In the lab, Gd(IO3)3 (phase not stated) shows a formation enthalpy of -327 kcal/mol (298 K). gadolinium iodate (#14) was studied in DFT-r2SCAN, where its E<sub>form</sub> equals -1.03 eV per atom. Within r2SCAN+U+rVV10, Cr<sub>3</sub>SBr<sub>4</sub>Cl<sub>3</sub> (#156) is found to have an E<sub>form</sub> of -1.11 eV per atom. YTeO3(NO3) (Cmce) was studied in r2SCAN+rVV10, where its E<sub>form</sub> equals -1.71 eV per atom. Within r2SCAN+U, PbPuV2O8 (C2/m) is found to have an E<sub>form</sub> of -2.51 eV per atom.